{"compound": "clean Ru(0001) surface", "system": "surface Ru atom (bonded to 9 Ru, and to Br of the adsorbate; level with the adsorbate-free surface's top heavy atom; one of 4 alike) beside intact adsorbed TiBr4, coverage 0.99 per nm²", "method": "PBEsol ΔSCF on r²SCAN+rVV10 geometries", "remark": "its lab check passed, but had no case like this; partly dissociated, with a bond stretched by over 18%", "Ru 3d5/2 core-electron binding energy (CEBE) from E_F on a scale anchored to one measured line [eV]": 279.67, "binding energy offset of the ruthenium 3d5/2 photoemission peak from the substrate's own peak [eV]": -0.32}